DFT results

formula, symmetry, case, theory, calculated E_gap [eV], observed
BeO, F-43m, at 8 GPa, HSE06, 8.8, BeO (P63mc) at ambient pressure: band gap 10.6 eV
Tl3VSe4, I-43m, +1.5% biaxial strain in the (111) plane, LDA, 1.5, -
YbNi4Cd, F-43m, -3% biaxial strain in the (111) plane, AM05, 0.0, -
ordered Ge0.75Si0.25, R3m, -1% biaxial strain in the (0001) plane, HSE12, 1.2, -